amorphous Si3N4 surface with 4.3 NH2 nm⁻² and 4.3 NH nm⁻², reaction [C5HF6O2]* + RuO4 → [C5HF6O2]O2RuO2* at a full inhibitor layer of hexafluoroacetylacetone (enol) (bound by Hhfac + NH2* → C5HO2F6* + NH3; 1.7 per nm²), 1.16 nm² surface unit cell, gas-phase pressure of 10 Pa by transition-state theory on r2SCAN+rVV10 (remark: not checked against measurements; its edge-sharing tetrahedra may be unusually reactive; one patch of a glass that a learned potential made; the slab has a lower form; with estimated vibrations) → Arrhenius activation energy of the surface reaction starting from the adsorbed state at 250 °C 0.48 eV, log10 of the prefactor of the reaction from the adsorbed state in s⁻¹ at 250 °C 11.8, log10[k(250 °C)/s⁻¹] for the adsorbed precursor state reacting 7.2, log10 of the forward rate per site in s⁻¹ at 250 °C, ignoring the reverse reaction -0.3
bare tungsten(110), reaction HfCl4 → HfCl3* + Cl* at a full inhibitor layer of N,N-dimethylaniline (bound by PhNMe2 → C8H10N* + ½ H2; 2.0 per nm²), less one molecule per cell,, 1.48 nm² surface unit cell, gas-phase pressure of 10 Pa by transition-state theory on rev-vdW-DF2//r2SCAN+rVV10 (remark: not checked against measurements; from a constrained structure, not a true saddle; with estimated vibrations) → Arrhenius activation energy of the surface reaction starting from the adsorbed state at 250 °C 0.28 eV, log10[k(250 °C)/s⁻¹] for the adsorbed precursor state reacting 10.4, log10 k_r (reverse reaction, k_r in s⁻¹) at 250 °C 12.7, log10 of the forward rate per site in s⁻¹ at 250 °C, ignoring the reverse reaction 4.1
methyl-functionalized amorphous SiO2 (model of SiOCH) with 2.8 Si-CH3/nm² and 1.4 OH/nm², reaction O-H* + MoF6 → O-MoF5* + HF, 1.45 nm² surface unit cell, gas-phase pressure of 10 Pa by transition-state theory on HSE06-D3(BJ)//r2SCAN+rVV10 (remark: r2SCAN+rVV10 missed its lab check on sticking probabilities; one patch of a glass that a learned potential made; the slab may have a lower form) → Arrhenius activation energy of the surface reaction starting from the adsorbed state at 250 °C 0.90 eV, log10[k(250 °C)/s⁻¹] for the adsorbed precursor state reacting 2.3, log10 k_r (reverse reaction, k_r in s⁻¹) at 250 °C 2.0, log10 γ (γ = reaction probability per collision) at 250 °C -8.9
bare TiN(100) slab, reaction Ru(tmm)(CO)3 → Ru(tmm)(CO)2* + CO* (Ru(tmm)(CO)3 = tricarbonyl(trimethylenemethane)ruthenium) at a full inhibitor layer of aniline (bound by aniline → C6H6N* + ½ H2; 4.5 per nm²), less one molecule per cell,, 1.78 nm² surface unit cell, gas-phase pressure of 10 Pa by transition-state theory on optB88-vdW//r2SCAN+rVV10 (remark: not checked against measurements; from a constrained structure, not a true saddle; with estimated vibrations) → Arrhenius activation energy of the surface reaction starting from the adsorbed state at 250 °C 0.84 eV, log10[k(250 °C)/s⁻¹] for the adsorbed precursor state reacting 5.0, log10 k_r (reverse reaction, k_r in s⁻¹) at 250 °C 8.7, log10 of the forward rate per site in s⁻¹ at 250 °C, ignoring the reverse reaction -4.6
bare molybdenum(110), reaction pyridine → C5H4N* + H* (by C-H scission), 1.12 nm² surface unit cell, gas-phase pressure of 10 Pa by transition-state theory on r2SCAN+rVV10 (remark: this method missed its lab check on sticking probabilities) → Arrhenius activation energy of the surface reaction starting from the adsorbed state at 250 °C 0.71 eV, log10 of the prefactor of the reaction from the adsorbed state in s⁻¹ at 250 °C 13.4, log10[k(250 °C)/s⁻¹] for the adsorbed precursor state reacting 6.6, log10 k_r (reverse reaction, k_r in s⁻¹) at 250 °C 4.5, log10 γ (γ = reaction probability per collision) at 250 °C 0.0
hydroxylated monoclinic ZrO2(-111), with 4.5 bridging OH per nm², reaction O-H* + MoCl5 → O-MoCl4* + HCl, 1.33 nm² cell, gas at 10 Pa by transition-state theory on HSE06-D3(BJ)//r2SCAN+rVV10 (remark: r2SCAN+rVV10 missed its lab check on sticking probabilities; a lower path may exist; includes a rearrangement of the surface; with estimated vibrations) → Arrhenius activation energy of the surface reaction starting from the adsorbed state at 250 °C 1.33 eV, log10[k(250 °C)/s⁻¹] for the adsorbed precursor state reacting 0.1
amorphous HfO2 with 6.7 OH per 100 Å² of surface, reaction O-H* + Hf(MeCp)2Me(OMe) → O-Hf(MeCp)2Me* + MeOH (Hf(MeCp)2Me(OMe) = methoxo(methyl)bis(methylcyclopentadienyl)hafnium) at a full inhibitor layer of (dimethylamino)trimethylsilane (bound by SiMe3(NMe2) + H* → SiC3H9* + C2H7N; 2.5 per nm²), 1.19 nm² surface unit cell, gas-phase pressure of 10 Pa by transition-state theory on ωB97M-V//r2SCAN+rVV10 (remark: not checked against measurements; a surface atom is drawn up, over an unknown barrier; an unconfirmed saddle; one patch of a glass that a learned potential made; with estimated vibrations) → Arrhenius activation energy of the surface reaction starting from the adsorbed state at 250 °C 2.41 eV, log10[k(250 °C)/s⁻¹] for the adsorbed precursor state reacting -12.4, log10 k_r (reverse reaction, k_r in s⁻¹) at 250 °C 9.2, log10 γ (γ = reaction probability per collision) at 250 °C -22.5
bare Cu(111), reaction Et2S2 → C2H5S* + C2H5S* (Et2S2 = diethyl disulfide), 0.88 nm² cell, gas at 10 Pa by transition-state theory on rev-vdW-DF2//r2SCAN+rVV10 (remark: this method missed its lab check on sticking probabilities; crowded by its periodic images) → Arrhenius activation energy of the surface reaction starting from the adsorbed state at 250 °C 0.14 eV, log10[k(250 °C)/s⁻¹] for the adsorbed precursor state reacting 11.7, log10 k_r (reverse reaction, k_r in s⁻¹) at 250 °C -0.1, log10 γ (γ = reaction probability per collision) at 250 °C 0.0
Cu2O(100) with 5.6 bridging OH per nm² (a model of copper's native oxide), carrying the product of O-H* + MoCl5 → O-MoCl4* + HCl, reaction MoCl4* + H2 → MoHCl3* + HCl, 1.43 nm² cell, gas at 10 Pa by transition-state theory on HSE06-D3(BJ)//r2SCAN+rVV10 (remark: not checked against measurements; a lower path may exist; its electronic state is in doubt) → Arrhenius activation energy of the surface reaction starting from the adsorbed state at 250 °C 1.11 eV, log10[k(250 °C)/s⁻¹] for the adsorbed precursor state reacting 0.9, log10 k_r (reverse reaction, k_r in s⁻¹) at 250 °C 11.0, log10 γ (γ = reaction probability per collision) at 250 °C -13.3
amorphous Al2O3 with 7.2 OH per 100 Å² of surface, reaction O-H* + MoOCl4 → O-MoOCl3* + HCl at a full inhibitor layer of acetic acid (bound by AcOH + OH* → C2H3O2* + H2O; 5.4 per nm²), less one molecule per cell,, 1.11 nm² surface unit cell, gas-phase pressure of 10 Pa by transition-state theory on r2SCAN+rVV10 (remark: not checked against measurements; a surface atom is drawn up, over an unknown barrier; an unconfirmed saddle; one patch of a glass that a learned potential made; the reference layer relaxed to a lower form; the slab has a lower form; with estimated vibrations) → Arrhenius activation energy of the surface reaction starting from the adsorbed state at 400 °C 1.66 eV, log10 of the prefactor of the reaction from the adsorbed state in s⁻¹ at 400 °C 13.2, log10[k(400 °C)/s⁻¹] for the adsorbed precursor state reacting 0.8, log10 k_r (reverse reaction, k_r in s⁻¹) at 400 °C 10.8, log10 γ (γ = reaction probability per collision) at 400 °C -9.1
bare Ru(0001), reaction [C4H9N]H* + Hf(NMe2)4 → [C4H9N]Hf(NMe2)3* + HNMe2 (Hf(NMe2)4 = tetrakis(dimethylamido)hafnium) at a full inhibitor layer of butylamine (bound by BuNH2 → C4H10N* + ½ H2; 2.5 per nm²), 1.57 nm² cell, gas at 10 Pa by transition-state theory on rev-vdW-DF2//r2SCAN+rVV10 (remark: not checked against measurements; an unconfirmed saddle; with estimated vibrations) → Arrhenius activation energy of the surface reaction starting from the adsorbed state at 250 °C 0.93 eV, log10[k(250 °C)/s⁻¹] for the adsorbed precursor state reacting -0.4, log10 k_r (reverse reaction, k_r in s⁻¹) at 250 °C 10.0, log10 γ (γ = reaction probability per collision) at 250 °C -12.6
amorphous MoO3, OH coverage 4.1 nm⁻² (native MoOx model), reaction Ru(chd)(CO)3 → Ru(chd)(CO)2* + CO (Ru(chd)(CO)3 = tricarbonyl(1,3-cyclohexadiene)ruthenium), 1.46 nm² surface unit cell, gas-phase pressure of 10 Pa by transition-state theory on HSE06-D3(BJ)//r2SCAN+rVV10 (remark: r2SCAN+rVV10 missed its lab check on sticking probabilities; an electron probably moves on adsorption; from a constrained structure, not a true saddle; one patch of a glass that a learned potential made; with estimated vibrations) → Arrhenius activation energy of the surface reaction starting from the adsorbed state at 250 °C 1.05 eV, log10[k(250 °C)/s⁻¹] for the adsorbed precursor state reacting 2.4